Crystal; Space group; System; Method; Calculated largest gap near EF [eV]; Calculated HOMO-LUMO energy gap ΔEHL [eV]; net spin magnetization integrated over the cell [μ_B]; Largest local magnetic moment (spin contribution) [μ_B]; measured
perovskite strontium stannate; Pnma; iron substitutional on tin (Fe_Sn), 1 in 8; HSE06 hybrid DFT; 1.639; 1.243; 4; 3.510; undoped SrSnO3 (orthorhombic, Pnma): optical gap = 3.88 eV (powder, UV-Vis reflectance)